When the (101) Mn4CrNb5 surface [P4/mmm, no. 123] (11.9 Å film) is calculated with PET-OMat-S (machine-learned potential), the surface energy per unit area is 2.81 J m⁻². When the (100) MgRb2ClBr3 surface [Immm, no. 71] (12.5 Å film) is calculated with PET-OMAD-S (machine-learned potential), the surface energy per unit area is 0.19 J m⁻². We ran r²SCAN on the (001) surface of TiWO3 [C2/m] (13.3 Å film) and found that its surface energy per unit area is 1.08 J m⁻². When the (100) alpha-cristobalite GeO2 surface (5.0 Å film) is calculated with GGA-PBEsol, the surface energy per unit area is 0.48 J m⁻². We ran r²SCAN on the (110) surface of ScPdAuZn [F-43m] (9.0 Å film) and found that its surface energy per unit area is 1.19 J m⁻². We ran HSE on the (110) RhIr4 surface [I4/m, no. 87] (8.5 Å film) (remark: doubtful: it includes the strain energy of another functional's geometry) and found that its surface energy per unit area is 3.60 J m⁻². We ran GGA-PBEsol on the (100) Cu2AgNi surface [I4/mmm, no. 139] (7.5 Å film) and found that its surface energy per unit area is 1.71 J m⁻². When the (010) RhTiCoSe4 surface [Cm, no. 8] (7.0 Å film) is calculated with MACE-MPA-0 (machine-learned potential), the surface energy per unit area is 0.53 J m⁻². We ran r²SCAN on the (010) surface of Co2Pd2Ni3 [Imm2] (8.8 Å film) and found that its surface energy per unit area is 2.20 J m⁻². We ran SevenNet-l3i5 (machine-learned potential) on the (10-10) Hf2Si surface [P-62m, no. 189] (6.3 Å film) and found that its surface energy per unit area is 1.72 J m⁻². When the (110) InIr4Sc5 surface [P4/mmm, no. 123] (4.4 Å film) is calculated with PET-OMat-S (machine-learned potential), the surface energy per unit area is 1.38 J m⁻². We ran optB88-vdW on the (010) surface of Mn2Co3Al [Cmmm] (5.9 Å film) (remark: doubtful: it includes the strain energy of another functional's geometry) and found that its surface energy per unit area is 2.97 J m⁻². We ran GGA-PBEsol on the (001) RaPo surface [Fm-3m, no. 225] (14.6 Å film) and found that its surface energy per unit area is 0.25 J m⁻². When the (100) AlGa4P4As surface [I-4m2, no. 119] (3.9 Å film) is calculated with HSE, the surface energy per unit area is 0.64 J m⁻². We ran r²SCAN+D3(BJ)-ATM on the (11-20) Cu2MgSe2 surface [R-3m, no. 166] (11.7 Å film) and found that its surface energy per unit area is 0.67 J m⁻². We ran r²SCAN on the (010) SnGaIrCa surface [Cmc2_1, no. 36] (10.5 Å film) and found that its surface energy per unit area is 0.80 J m⁻². We ran optPBE-vdW on the (001) PdRb2H2 surface [I4/mmm, no. 139] (12.7 Å film) (remark: doubtful: it includes the strain energy of another functional's geometry) and found that its surface energy per unit area is 0.18 J m⁻². When the (010) Al3PtRhRu surface [Amm2, no. 38] (8.3 Å film) is calculated with mBEEF (remark: doubtful: it includes the strain energy of another functional's geometry), the surface energy per unit area is 2.24 J m⁻². We ran GGA-PBEsol on the (001) In2IrO6 surface [Pnnm, no. 58] (17.4 Å film) and found that its surface energy per unit area is 1.33 J m⁻². When the (100) Pb4SSe3 surface [P2_1/m, no. 11] (8.6 Å film) is calculated with PET-OMAD-S (machine-learned potential), the surface energy per unit area is 0.33 J m⁻². We ran MACE-MPA-0 (machine-learned potential) on the (11-20) AlZnSrBa surface [R3m, no. 160] (4.5 Å film) and found that its surface energy per unit area is 0.47 J m⁻². We ran GGA-PBEsol on the (11-20) surface of ScSe [P-6m2] (16.3 Å film) and found that its surface energy per unit area is 1.01 J m⁻². We ran HISS on the (11-20) CuLi3Cl4 surface [R3m, no. 160] (7.6 Å film) (remark: doubtful: it includes the strain energy of another functional's geometry) and found that its surface energy per unit area is 0.20 J m⁻². When the (110) NbTa2ZrN4 surface [P4mm, no. 99] (11.0 Å film) is calculated with PET-MAD-S 1.6 (machine-learned potential), the surface energy per unit area is 1.08 J m⁻². When the (10-10) SnCoU surface [P-62m, no. 189] (6.0 Å film) is calculated with GGA-PBEsol, the surface energy per unit area is 1.64 J m⁻². We ran PET-MAD-S 1.6 (machine-learned potential) on the (11-20) SnPb4Se4Te surface [R-3m, no. 166] (6.5 Å film) and found that its surface energy per unit area is 0.52 J m⁻². When the (11-20) Ti4SiC2Sb surface [P-6m2, no. 187] (6.2 Å film) is calculated with GGA-PBEsol, the surface energy per unit area is 2.17 J m⁻². When the (11-20) RhV2C surface [P6_3/mmc, no. 194] (7.1 Å film) is calculated with SOGGA (remark: doubtful: it includes the strain energy of another functional's geometry), the surface energy per unit area is 3.28 J m⁻². When the (11-20) ScRbS2 surface [R-3m, no. 166] (11.4 Å film) is calculated with r²SCAN, the surface energy per unit area is 0.53 J m⁻². We ran PET-OMat-S (machine-learned potential) on the (010) Ga2CuSc2 surface [C2/m, no. 12] (6.2 Å film) and found that its surface energy per unit area is 1.40 J m⁻². We ran GGA-PBEsol on the (110) Ni5Fe surface [P4/mmm, no. 123] (6.9 Å film) and found that its surface energy per unit area is 2.67 J m⁻². We ran HISS on the (110) surface of ScAu2Zn [Fm-3m] (6.9 Å film) (remark: doubtful: it includes the strain energy of another functional's geometry) and found that its surface energy per unit area is 1.14 J m⁻².